With RPBE, we obtain for titanium substituted for aluminum at the coincidence interface of IrAl(110) and oxygen-terminated alpha-quartz SiO2(0001) (area per solute 1.27 nm², supercell with 10:6 surface cells, rotation angle 0°, in-plane strains in SiO2 of 1.4% and -0.6%) (remark: not checked against measurements; an idealized interface, with no sites tried inside the SiO2; the partner has distorted) an energy of the solute at its most stable segregation site minus that on a substitutional site in bulk IrAl of -1.03 eV.
Calculations on Zn→Al substitution (Zn in place of Al) at the Σ3 (112)[1-10] symmetric tilt GB in CsCl-structure IrAl (solute swapped for an Al atom 1.3 Å from the plane of the boundary, one per 0.88 nm² of boundary area) with DFT-r2SCAN (remark: not checked against measurements) yield an E_seg vs. substitutional solute in bulk IrAl (E_seg < 0: segregation favored) of -0.04 eV.